B3LYP-D4/C-PCM gives the third transition state (TS3) in the mechanism by which HF breaks the Zr–O bond of Zr(OH)F2-OZr(OH)3 (a cluster representing ZrO2) in water (3 further explicit waters, etchant at 1 mol/L, a path on which the metal first binds the new group; at this point: Zr-O breaks) a Zr–O distance to the leaving group of 3.220 Å and an absolute value of the imaginary frequency of 59 cm^-1.
B3LYP-D4/C-PCM gives the first transition state in the aqueous cleavage of the Zr-O bond of Zr(OH)3-OZr(OH)3 (a cluster model of ZrO2) by H3PO4 (no further explicit waters, etchant at 1 mol/L, a path on which the metal first binds the new group; at this point: Zr-O forms) a Zr–O distance to the leaving group of 1.972 Å, an absolute value of the imaginary frequency of 90 cm^-1, an interatomic distance r(Zr-O) for the developing bond of 3.149 Å and an attack angle relative to the bond to the leaving group of 80 °.
B3LYP-D4/C-PCM gives transition state 2 of the aqueous-phase Zr(OH)3-OZr(OH)3 + H3PO4 reaction (Zr–O scission, cluster model of ZrO2) (4 further explicit waters, etchant at 1 mol/L, a path on which the metal first binds the new group; at this point: H transfer) a Zr–O distance to the leaving group of 2.320 Å and an absolute value of the imaginary frequency of 774 cm^-1.
B3LYP-D4/C-PCM gives the transition structure of the aqueous acid hydrolysis (H3O⁺) of Zr-O in the Zr(OH)3-OZr(OH)3 model cluster of ZrO2 (2 further explicit waters, etchant at 1 mol/L, hydrolysis; at this point: Zr-O breaks) a Zr–O distance to the leaving group of 3.204 Å and an absolute value of the imaginary frequency of 96 cm^-1.